{"formula": "amorphous InGaZnO4 quenched at 3 K/ps", "case": "O atom (bonded to 1 In, 1 Ga and 1 Zn; 3.84 Å from the defect) at an O vacancy holding two H (charge +2; as one H on metal and a hydroxyl; the missing O was bonded to 1 In, 1 Ga and 1 Zn; nearest metals In at 2.0 Å, Ga at 2.0 Å, Zn at 2.5 Å, Zn at 2.9 Å and Ga at 2.9 Å)", "xc": "r2SCAN", "remark": "not checked against measurements; a learned potential made the glass; without the cell's charged background, about 0.2 eV higher per unit of positive charge; with the core hole its sign may differ", "initial-state O 1s binding-energy shift (relative to its element's mean in the defect-free film) [eV]": -0.35, "initial-state O 1s binding-energy shift (relative to the same atom without the defect) [eV]": 0.07}